Calculated properties

Formula, Symmetry, System, Theory, Remark, Result
"dehydrated a-SiO₂ (strained, exposed Si sites, 1.4 free OH nm⁻²)", -, "C atom (bonded to H, 2 C and Ru, and to Si of the surface) of intact adsorbed (benzene)(1,3-cyclohexadiene)ruthenium, coverage 0.69 per nm²", PBEsol ΔSCF on r2SCAN+rVV10 geometries, "its lab check passed, but had no case like this; one small patch, and a learned potential made the glass; the surface is metastable, as it has a lower form", binding energy E_b of the carbon 1s level with respect to the vacuum level of the surface without adsorbates (calibrated to one measured line) 291.20 eV
TaN (tantalum nitride), P6̄2m, "solute Co atoms, rich limits set by the pure elements or spontaneous vacancies, ignoring other compounds", PBEsol on r2SCAN geometries, the same calculation in r2SCAN missed its lab check; may not be converged with the cell's size; this route is in doubt, "equilibrium activation energy Q for diffusion via Ta vacancies in the Ta-rich limit, measured from its lowest-energy site 6.65 eV; activation energy for Ta-vacancy-mediated diffusion at equilibrium under N-rich conditions, referenced to the most stable site 3.96 eV"
gaseous AsMe2(NHMe), -, name: dimethyl(methylamino)arsine, G0W0@ωB97X-D3(BJ)//ωB97X-D3(BJ), -, "negative of the energy of occupied level 1 relative to vacuum, counted from the highest, degenerate levels grouped 8.8 eV; negative of the energy of occupied level 2 relative to vacuum, counted from the highest, degenerate levels grouped 9.0 eV; negative of the energy of occupied level 3 relative to vacuum, counted from the highest, degenerate levels grouped 11.4 eV; negative of the energy of occupied level 4 relative to vacuum, counted from the highest, degenerate levels grouped 12.2 eV; negative of the energy of occupied level 5 relative to vacuum, counted from the highest, degenerate levels grouped 13.9 eV; negative of the energy of occupied level 6 relative to vacuum, counted from the highest, degenerate levels grouped 14.6 eV"
CH₃-terminated Si(111) (one CH₃ per top-layer Si), -, "etch step (*Si)3Si(CH3) + HF(g) + H2O(g) → (*Si)2SiF(CH3) + *SiH + H2O(g) (HF breaking the Si-Si back bond, with H2O as the proton's relay), 1.15 nm² cell", r2SCAN+rVV10, not checked against measurements; a better way to the gas may need less, desorption energy E_des of the volatile product 0.26 eV
YAl₃N₄, Cm, "rhenium on the yttrium site (ReY), an ordered alloy", r2SCAN, this charge state isn't settled, Bader charge on Re for defect charge state q = 0 1.18 e; Bader charge on Re for defect charge state q = -2 0.21 e
hexagonal gallium nitride, -, "vacancy–phosphorus defect pair (VGa–PN), net spin 0 μB at charge -1 and 1 μB at charge -2", HISS + one-dimensional multiphonon theory with HSE06 coupling, "the same atoms are lower as another defect; a lower electronic state was found; such values missed their lab check badly, and real capture can be far faster", "direct multiphonon-emission cross section for conduction-band electron capture at 300 K, q = -1 2.9e-18 cm²"
CuI adsorbed on the Al-terminated (001) face of θ-CuAl₂ after hydrogen preadsorption to 19.2 atoms per nm², -, 1.46 nm² cell, rev-vdW-DF2, -, closest Cu(ads)–Al(surf) contact 2.50 Å; nearest-neighbor distance from adsorbate Cu to surface Cu 2.60 Å; closest I(ads)–Al(surf) contact 2.63 Å; internal Cu-I bond length of the adsorbate 2.72 Å
amorphous Si4O5N2, -, "reaction Si-N + HBr → Si-Br + H-N of one molecule with one Si-N bond, at one 1.62 Å bond picked for a low transition state, with the attacked Si bonded to 4 N, and the leaving N to 2 Si at an angle of 142° to the bond", r2SCAN+rVV10, "barely checked against measurements; a learned potential made the glass; probably about 0.2 eV too low, to judge by coupled cluster on molecules; the highest of 2 saddles; the attacked bond doesn't fully break", E_TS (vs. free gas + empty glass) -0.22 eV; E_act with respect to the molecule's most favorable state next to the bond 0.22 eV
a-InGaZnO (In:Ga:Zn = 1:2:1), -, "Ga atom (bonded to 5 O; 3.72 Å from the defect) at an O vacancy holding one H (charge -1; as H on metal; the missing O was bonded to 1 In and 2 Zn; nearest metals Zn at 1.7 Å, Zn at 1.9 Å, In at 2.3 Å, Ga at 3.3 Å and Ga at 3.7 Å)", LAK on r2SCAN geometries, "such values missed their lab check; a learned potential made the glass; metals trap two of the electrons, and in HSE06 such forms are almost never as stable as charge +1", ⁷¹Ga quadrupole coupling C_Q (eQV_zz/h) 10.4 MHz
HfZrO₄ (HZO), Pc, "aluminum on the hafnium site (AlHf), net spin 1 μB at charge 0 and 0 μB at charge -1", HISS, the same atoms are lower as another defect; such values missed their lab check, emission FWHM at 0 K for electron capture in charge state 0 0.59 eV
[Zn(H₂PO₄)₃(H₂O)₃]⁻ anion in water, -, "octahedral, singlet, ligand bound by 2 phosphoryl O and 1 phosphoryl OH, protonated at coordinated phosphoryl O and phosphoryl O ×5; ligand, in any protonation state: phosphate", ωB97M-V/SMD//B3LYP-D4 with no outer waters, -, minimum Wiberg bond order for Zn–O(P) bonds to the ligand 0.12; maximum Wiberg bond index between Zn and ligand phosphoryl O 0.14; Wiberg bond order from Zn to the ligand's phosphoryl OH 0.08; lowest Zn–O(H2O) WBI 0.11; greatest Zn–O_w Wiberg index among the water ligands 0.12
"slab model of the orthorhombic Pca21 HfO₂ (100) surface (free-standing, 6 cation layers)", -, "polar axis c, with 2 NH3 taken up on each face per 25 Å² cell", one-shot HSE06 on r2SCAN+rVV10 orbitals and geometries, not checked against measurements; it may have no barrier to the lower form; only metastable, "surface formation energy (mean of both faces, relative to the crystal and free NH3 at 0 K) 0.61 J/m^2"
In-Zn-O in the amorphous phase (In:Zn at. ratio 1:2), -, "O atom (bonded to 1 In and 3 Zn; 3.65 Å from the defect) at an O vacancy (charge 0; the missing O was bonded to 5 Zn; nearest metals Zn at 1.7 Å, Zn at 1.8 Å, Zn at 2.0 Å, Zn at 2.1 Å and Zn at 2.5 Å)", r2SCAN, such values missed their lab check; a learned potential made the glass; it may ionize in a larger cell, C_Q(¹⁷O) -1.11 MHz; η_Q 0.12
cristobalite-like germanium diselenide, I4̄2d, bismuth on the germanium site (BiGe), r2SCAN+rVV10, -, "shortest Bi–Se bond length, q = +1 2.67 Å; magnitude of the Bi displacement from its lattice site for defect charge +1 0.47 Å; shortest Bi–Se bond length, q = -1 2.74 Å; magnitude of the Bi displacement from its lattice site for defect charge -1 0.55 Å"
Ti(CH₃)Cl₃ adsorbed on the Ti-precovered Si-terminated C54-TiSi₂(111) surface (17.6 Ti/nm²), -, 1.36 nm² cell, rev-vdW-DF2, the program warned about an electronic state; it may split as it lands, net QTAIM charge on the adsorbate -2.05 e; ΔΦ_ads 0.03 eV; largest harmonic frequency of the adsorbed species 2972 cm-1
Ga-Zn-O in the amorphous phase (Ga:Zn at. ratio 1:1), -, "O atom (bonded to 2 Ga and 1 Zn; 2.92 Å from the defect) at interstitial H (charge -1; as H on metal; nearest metals Ga at 1.6 Å, Zn at 2.1 Å, Ga at 2.9 Å, Zn at 3.0 Å and Zn at 3.3 Å)", LAK on r2SCAN geometries, "such values missed their lab check; a learned potential made the glass; usually not the lowest form at this charge; the sign means little, as η is near 1", C_Q(¹⁷O) -4.67 MHz
CuAu-I ordered InGaAs₂, -, "rhenium on the gallium site (ReGa), In and Ga in alternate (001) planes (the real alloy is mostly random), charge 0, atom: Ga with 4 As at 2.48 to 2.51 Å, 4.1 Å from the defect", HSE06 ΔSCF on r2SCAN geometries, "such values missed their lab check, which had only other elements; one k-point can split like atoms by about 0.3 eV", Ga 2p core-level shift (CLS) referenced to the ideal bulk crystal -0.12 eV
wurtzite aluminum nitride, P6₃mc, "silicon–calcium defect pair (SiAl–CaAl), charge +1, spin 1/2, about C1 symmetry", PBEsol on HSE06 geometries, -, N↑ − N↓ summed over all Al atoms 0.01 electrons; N↑ − N↓ summed over all Ca atoms 0.05 electrons; N↑ − N↓ summed over all N atoms 0.94 electrons; N↑ − N↓ summed over all Si atoms 0.00 electrons
MoO₂I₂* → MoO₂I* + I* on Mo(321) already carrying 16.2 × 10¹⁴ B adatoms/cm², -, 1.11 nm² cell, harmonic transition-state theory on r2SCAN+rVV10//rev-vdW-DF2, "the same calculation in rev-vdW-DF2 missed its lab check on clean surfaces' barriers; the search may have missed a lower arrangement of the layer; no saddle was found on the path; may be too fast, as any rise to the separated fragments isn't counted", log10 of the reaction probability per gas-surface collision at 300 °C 0.0
C (carbon), Fd3̄m, "substitutional zinc dopant (ZnC), net spin 2 μB at charge 0 and 1 μB at charge -1", DD-r2SCAN, the spin is unsure; such values missed their lab check, "vertical emission energy for radiative electron capture at charge state 0 3.34 eV; vertical photoionisation energy for electron release from charge state -1 3.68 eV; vertical photoluminescence energy for hole capture at charge -1 1.90 eV; vertical optical ionization energy, hole to the valence band, initial charge state 0 2.25 eV"
In-Ga-O in the amorphous phase (In:Ga at. ratio 1:5), -, "O atom (bonded to 1 In and 2 Ga; 2.88 Å from the defect) at an O vacancy (charge +2; the missing O was bonded to 3 Ga; nearest metals Ga at 2.1 Å, Ga at 2.3 Å, Ga at 2.7 Å, Ga at 2.7 Å and Ga at 3.8 Å)", r2SCAN, such values missed their lab check; a learned potential made the glass, C_Q(¹⁷O) -3.75 MHz; η_Q 0.49
tetragonal germania, -, "technetium on the germanium site (TcGe), charge +2, spin 1/2, about D2h symmetry, nucleus: Ge with 6 O at 1.85 to 1.99 Å, 3.5 Å from the atom with the most spin, mean of 4 alike", PBEsol on HSE06 geometries, the isotropic part lacks core polarization, ⁷³Ge isotropic HF parameter a -5.39 MHz; b(⁷³Ge) (hyperfine tensor with A∥ = a + 2b) -0.34 MHz
alpha-Al2O3, R-3c, "Ca on Al's site next to Hf on Al's site, charge +2, spin 1, about C1 symmetry, nucleus: Al with 6 O at 1.79 to 2.20 Å, 2.2 Å from the atom with the most spin", DD-PBE0 on HSE06 geometries, the isotropic part lacks core polarization, isotropic hyperfine parameter a for ²⁷Al -12.5 MHz; ²⁷Al anisotropic hyperfine constant b (A∥ = a + 2b) 0.30 MHz
Rh(CH2CHCHCH2)Cp adsorbed on Rh(100), -, -, optB88-vdW//rev-vdW-DF2, "the same calculation in rev-vdW-DF2 missed its lab check; an adsorbate's ring lies on the surface, and has nearly left its metal", "formation energy (against Rh(CH2CHCHCH2)Cp(g)) -3.82 eV; formation energy relative to Rh(s), CH₄(g) and H₂(g) 7.08 eV"
CoSi (cobalt monosilicide), P2₁3, "freestanding (100) thin film (t = 1.1 nm), 20 atomic layers, both faces Co/Si-terminated and cut 0.87 Å above the next Co/Si layer, with 5.2 Cl atoms/nm² adsorbed in an ordered layer on the top face, 300 K, current along the less conductive in-plane <100> axis", RPBE on rescaled r2SCAN geometries, not checked against measurements; functionals differ widely on its moments, G_ball/W (ΔE_F = -0.2 eV) 3.51 G₀/nm; G_ball/W (ΔE_F = -0.1 eV) 3.34 G₀/nm; G_ball/W (ΔE_F = +0.1 eV) 3.15 G₀/nm; G_ball/W (ΔE_F = +0.2 eV) 2.47 G₀/nm
"SiC (4H polytype, (0001̄) surface, each top C singly H-terminated)", -, "etch step (*Si)3CH + CH3(g) → (*Si)3C• + CH4(g) (CH3• taking H), 0.98 nm² cell", RPBE//r2SCAN+rVV10, not checked against measurements; on the hexagonally stacked one of this polytype's two terraces, adsorption energy ΔE_ads of the unreacted species (more negative = more strongly bound) 0.04 eV; overall reaction energy (isolated reactants to isolated products) -0.41 eV; energy of the adsorbed products relative to the separated reactants -0.40 eV; desorption energy E_des of the volatile product -0.01 eV
a-InGaZnO (In:Ga:Zn = 2:1:2), -, "O atom (bonded to 2 In and 2 Zn; 3.78 Å from the defect) at interstitial H (charge -1; as a hydroxyl; nearest metals In at 2.6 Å, In at 2.6 Å, Zn at 2.8 Å, In at 2.9 Å and Zn at 3.1 Å)", LAK on r2SCAN geometries, "such values missed their lab check; a learned potential made the glass; it may ionize in a larger cell; metals trap two of the electrons, and in HSE06 such forms are almost never as stable as charge +1", C_Q(¹⁷O) 1.54 MHz
Si₂N₂O (disilicon dinitride oxide), Cmc2₁, "sinoite structure, axes c < b < a, in shear on (001) along [010], other stresses relaxed", r2SCAN, -, E_strain at shear strain γ = 1.4% 1.1 meV per atom; E_strain at shear strain γ = 3.5% 6.6 meV per atom; E_strain at shear strain γ = 7% 26.2 meV per atom; E_strain at shear strain γ = 10.5% 58.1 meV per atom; E_strain at shear strain γ = 14% 101.7 meV per atom; E_strain at shear strain γ = 17.5% 155.3 meV per atom
"tetragonal (P42/nmc) phase of ZrO₂ doped with Nd on 6.25% of cation sites, with 1.56% of the O sites vacant for charge compensation", -, "clamped to the polar phase's (001) plane at 0% biaxial strain, in its own lowest orientation, one quasi-random Zr30Nd2O63 cell", r2SCAN+rVV10, this method missed its lab check, ΔE vs. polar Pca21 film 8.2 meV per formula unit
Ta (tantalum), Im3̄m, migration of the argon interstitial, r2SCAN + harmonic transition-state theory, "not checked against measurements; most of the impurity would be trapped at vacancies, so a measured diffusivity would be lower", "base-10 logarithm of the diffusivity D (m²/s) at 100 °C -15.7; base-10 logarithm of the diffusivity D (m²/s) at 400 °C -11.8; base-10 logarithm of the diffusivity D (m²/s) at 800 °C -10.1; diffusion activation energy Q (from the slope of the Arrhenius plot at 400 °C) 0.64 eV; log10 D_0 (D_0 in m²/s, T = 400 °C) -7.0"
WC (tungsten carbide), P6̄m2, "bound N–vacancy pair, with the vacancy on the C site,, N next to 6 W and 2 C", RPBE on rescaled r2SCAN geometries, not checked against measurements, "interstitial N–vacancy binding energy without zero-point correction (positive = attractive) 7.07 eV; N–vacancy binding energy (relative to interstitial N, positive for attraction, with r2SCAN ZPE correction) 7.13 eV"
gas-phase oxidative addition of CH₃OH to RuCl₂(CO)₂ to form RuH(CH₃O)Cl₂(CO)₂, -, -, ωB97X-D3(BJ), -, atomic charge of Ru in the first reactant from Hirshfeld population analysis 0.47 e; second reactant's reacting O–H bond length 0.96 Å; Mayer bond order of the second reactant's reacting oxygen–hydrogen bond 0.98; O Hirshfeld charge (reactant 2) -0.26 e